Simulation summary

Task: estimate the DFT (PBEsol) result for rhombohedral LiNaNb2O6 (R3, rhombohedral) (remark: doubtful: it includes the strain energy of another functional's geometry).
Answer: formation energy -2.59 eV/atom